{"formula": "cubic CaZrO3", "sg": "Pm-3m, no. 221", "case": "in the CaGeO3 lattice", "xc": "LDA", "remark": "without LO-TO splitting", "highest-frequency Γ mode without LO–TO splitting [cm-1]": 1088}
{"formula": "CrNi3S4", "sg": "P-43m", "xc": "PBEsol", "remark": "without LO-TO splitting", "highest-frequency Γ mode without LO–TO splitting [cm-1]": 465}
{"formula": "Ti3SSe3Te2", "sg": "P3m1", "xc": "r2SCAN+D3(BJ)", "remark": "without LO-TO splitting", "highest-frequency Γ mode without LO–TO splitting [cm-1]": 343}
{"formula": "cubic CuPd2In", "sg": "Fm-3m, no. 225", "xc": "HSE06", "remark": "without LO-TO splitting", "highest-frequency Γ mode without LO–TO splitting [cm-1]": 182}